Computed values

| Crystal | Symmetry | System | Functional | Ionisation energy [eV] |
|---|---|---|---|---|
| alpha-strontium pyrovanadate(0 1 0) surface | P-1 | - | r²SCAN | 7.40 |
| O6Ti2V(1 1 0) surface | P4_2/mnm | - | r2SCAN+U+rVV10 | 6.16 |
| BiInTe(0 0 1) surface | Pnma | - | r²SCAN | 5.26 |
| Ge2K2O7Pb2(0001) surface | P-3 | - | r²SCAN | 4.80 |
| Gd2O4Ra(0 0 1) surface | Pnma | spin-restricted | r²SCAN | 4.39 |
| Ba2Se4Si(1 0 -1) surface | P2_1/m | - | r²SCAN | 4.38 |
| Al26BP27(1 1 0) surface | F-43m | - | r²SCAN | 5.89 |
| Ba2N3V(0 1 0) surface | Cmce | - | r²SCAN | 1.97 |
| Lu2MoO6(1 1 0) surface | C2/c | - | r²SCAN | 7.90 |
| Cu5GeO4 | P21/c | (10-2) surface | r²SCAN | 5.43 |
| Al2MgS2Se2(0001) surface | R-3m | - | r2SCAN+rVV10 | 5.85 |
| Bi3SbSe6(1 0 -2) surface | P2_1/m | - | r2SCAN+D4 | 5.37 |
| calcium ferrite-type strontium indate(0 0 1) surface | - | - | r²SCAN | 5.57 |
| Ge2N3Na(1 1 0) surface | Cmc2_1 | - | r2SCAN+rVV10 | 4.85 |
| CaNbO4(1 0 -2) surface | P2_1/c | - | r²SCAN | 6.37 |
| Bi2S2Se(1 0 0) surface | Pnma | - | r2SCAN+rVV10 | 5.61 |